DFT results

InGaZnO4 with an amorphous structure, reaction In-O + H2O → In-OH + H-O of one molecule with one In-O bond, attack at the In of one InO6 unit, on a typical 2.19 Å bond whose leaving O is shared by 4 In at 108°, 112° and 139° to it
functional: PBE0-D3(BJ) on r2SCAN+rVV10 geometries
remark: the same calculation in r2SCAN+rVV10 missed its lab check on reaction energies; a learned potential made the glass; other bonds change too; the search is unsure in glasses with a metal; the attacked bond doesn't fully break
reaction energy ΔE referenced to the isolated molecule and the bare glass, negative if favorable: 0.61 eV